DFT results

Compound, Space group, System, Functional, Remark, Substitution energy [eV]
AlPtHf, P-62c, "Sc replacing Hf (ScHf), 1 in 12", PET-OMAD-S (machine-learned potential), -, -0.28
CaMgYZn, F-43m, "Cu substituting for Zn, 1 in 8", OFR2, doubtful: it includes the strain energy of another functional's geometry, 0.64
MnCo2Ge, Fm-3m, "Zn substituting for Mn, 1 in 8", r²SCAN+rVV10, -, 1.37
TaZrTiSe6, -, "Cd replacing Ti (CdTi) in a sheet, 1 in 4", GGA-PBEsol, -, 3.30
Ni7Ru, Fm-3m, "Co replacing Ru (CoRu), 1 in 4", GGA-PBEsol, -, -0.50
Cu2CoLa8, C2/m, "Cd replacing Cu (CdCu), 1 in 6", BEEF-vdW, doubtful: it includes the strain energy of another functional's geometry, 0.10
GaCr3N, R-3m, "Cd replacing Ga (CdGa), 1 in 7", r²SCAN+SOC, -, 1.38
CuHg2BSe4, I-4, "Cd substituting for Cu, 1 in 5", BLYP, doubtful: it includes the strain energy of another functional's geometry, -0.38
Y4GeBiSe2, P2/m, "Pb replacing Bi (PbBi), 1 in 4", r²SCAN, -, 0.71
CoFeP4, P2/m, "Sb replacing P (SbP) (next to 2 Co, 1 Fe and 1 P), 1 in 16", SevenNet-l3i5 (machine-learned potential), -, 1.04
Sc4S3, Cmmm, "Te replacing S (TeS) (site 1 of 2), 1 in 12", GGA-PBEsol, -, 2.42
Li2KAs, Pmmn, "Zn replacing Li (ZnLi), 1 in 32", HSE, doubtful: it includes the strain energy of another functional's geometry, 1.45
Ag8As, I4/mmm, "Pt substituting for Ag (next to 11 Ag and 1 As), 1 in 24", r²SCAN+SOC, doubtful: it includes the strain energy of another functional's geometry, -0.19
ordered BeHg0.5Zn0.5Te2, P3m1, "As replacing Te (AsTe) (next to 1 Be and 3 Zn), 1 in 16", r²SCAN+D3(BJ)-ATM+SOC, doubtful: it includes the strain energy of another functional's geometry, 0.56
AgAu2RhMg4, R-3m, "Ca replacing Mg (CaMg) (next to 3 Ag, 4 Au, 6 Mg and 1 Rh), 1 in 16", rev-vdW-DF2, doubtful: it includes the strain energy of another functional's geometry, 0.25
Zr3Sc2CaN6, P-1, "Bi replacing Zr (BiZr) (site 2 of 2), 1 in 9", MACE-MPA-0 (machine-learned potential), -, 6.46
Cu3Co2Ti3, P-62m, "Ag replacing Cu (AgCu), 1 in 9", r²SCAN, -, 0.26
IrTaSi, Pnma, "Zr replacing Ta (ZrTa), 1 in 8", r²SCAN, -, -0.93
Ru2K4OCl10, I4/mmm, "Te replacing Cl (TeCl) (1-fold site), 1 in 20", r²SCAN, -, 2.29
akimotoite (MgSiO3), R-3, "Ta replacing Mg (TaMg), 1 in 8", optB88-vdW, doubtful: it includes the strain energy of another functional's geometry, 6.69
rhombohedral FeBiO3, R3c, "Au replacing Bi (AuBi), 1 in 8", r²SCAN, -, 4.27
Mg2SiO4, P-3m1, "Mn replacing Mg (MnMg) (site 1 of 2), 1 in 12", HSE, doubtful: it includes the strain energy of another functional's geometry, 1.58
VPt2Se4Te2, C2/m, "Bi substituting for Te, 1 in 6", vdW-DF2, doubtful: it includes the strain energy of another functional's geometry, 0.20
Li5HF4, R-3m, "Pd replacing Li (PdLi) (site 2 of 3), 1 in 20", SevenNet-0 (machine-learned potential), -, 1.71
Ga5Ba5Si, P-6m2, "Ge replacing Si (GeSi), 1 in 4", PET-MAD-S 1.6 (machine-learned potential), -, -0.66
Ga4Ni3RhY2, C222, "Hg replacing Ga (HgGa) (site 1 of 3), 1 in 12", PET-OMat-S (machine-learned potential), -, 1.26
Bi5GaBa2, I4mm, "Sn replacing Bi (SnBi) (12-fold site), 1 in 20", PET-OMat-S (machine-learned potential), -, -0.09
Ca3RhZn3, P-1, "Al substituting for Zn (3-fold site), 1 in 12", GGA-PBEsol, -, -0.56
CuPd6Pt, P4/mmm, "Zn replacing Cu (ZnCu), 1 in 4", SevenNet-0 (machine-learned potential), -, -1.14
In5ZnCa, P4/mmm, "Y replacing Ca (YCa), 1 in 4", GGA-PBEsol, -, -0.31
ordered In0.5Al0.5P0.375As0.625, Cm, "Cd replacing In (CdIn) (site 2 of 4), 1 in 8", SevenNet-l3i5 (machine-learned potential), -, 0.20
Zn2SrP2, I4/mmm, "Ag replacing Zn (AgZn), 1 in 10", r²SCAN, -, 1.02